Calculated properties

Calculations on NH2 adsorbed on Mo(110) with a precoverage of 1.7 (CH3)3CN nm⁻² (slab area 1.75 × 10⁻¹⁴ cm² per cell) with optB88-vdW//rev-vdW-DF2 (remark: the same calculation in rev-vdW-DF2 missed its lab check on clean surfaces) yield a formation energy (against NH3(g) and H2(g)) of -1.28 eV.
With r²SCAN, we obtain for interstitial F in amorphous InGaZnO4 of low density (5.24 g/cm³) (at a site where it rests at charge -1 as a fluoride ion, with F bonded to Ga at 1.96 Å, In at 2.38 Å, In at 2.54 Å, Fermi level at the conduction band minimum, against ½F2) (remark: a learned potential made the glass; not checked against measurements; one site in one model) a formation energy (charge -1) of -3.29 eV.